First-principles data

compound & functional & remark & shortest I–Nb bond length between adsorbate and surface [Å] & r(Si–H) within the adsorbate [Å] & r(Si–I) within the adsorbate [Å] \\
\hline
SiH$_{3}$I on the Si-terminated (10-12) surface of NbSi$_{2}$ & rev-vdW-DF2 & some starts fell apart, so it may be short-lived & 3.10 & 1.49 & 2.51 \\